Calculated properties

formula & space group & case & functional & remark & result \\
\hline
GaO$_{3}$V (010) & Cmcm & film 12.1 angstroms in thickness & HSE06 hybrid DFT & not the ground state; doubtful: the cells may be in different spin or electronic states, so their differences needn't come from the stated change & surface formation energy 0.84 J/m² \\
NV$_{8}$ (100) & P4$_{2}$/mnm & film 4.3 angstroms in thickness & r2SCAN+rVV10 & - & surface formation energy 3.23 J/m² \\
Na$_{2}$O$_{3}$S & P$\bar{3}$ & F-on-O substitution (F$_\text{O}$), on 1 of 18 sublattice sites & HSE06 hybrid DFT & - & theoretical largest gap near E$_{F}$ 2.667 eV; theoretical energy separation between the highest filled and lowest empty states 2.667 eV; total spin moment m$_{s}$ of the cell 1 μ_B; largest atomic spin magnetic moment 0.195 μ_B \\
CdHg$_{2}$S$_{8}$Zn$_{5}$ & P3m1 & Sb-on-S substitution (Sb$_\text{S}$) (site 5 of 8), on 1 of 24 sublattice sites & GGA-PBEsol & - & ΔE$_{sub}$ 2.85 eV \\